Computed values

Task: estimate the r2SCAN molecular dynamics result for the recoil ejection of CuO from the surface of initially clean Cu(111) with 9.1 O atoms added per nm² (single trajectory, E_recoil = 11.09 eV, whole-group kick of CuO (shared ligands counted) outward along the normal, 6 Cu-Cu + 1 Cu-O + 2 O-Cu anchoring bonds, Cu depth 0.75 Å below the highest atom, 0.66 nm² cell at 0 K) (remark: may be off, as the trajectory didn't conserve energy well).
Answer: maximum restoring force on CuO 3.83 eV/Å, upward displacement of the CuO at maximum restoring force 0.770 Å, ejection angle from the surface normal as the CuO clears the surface 19 degrees, surface-parallel component of the CuO translational energy at escape 0.19 eV, rotation-vibration kinetic energy of the CuO fragment as it breaks free of the surface 0.29 eV and substrate kinetic energy as CuO escapes from the surface 1.20 eV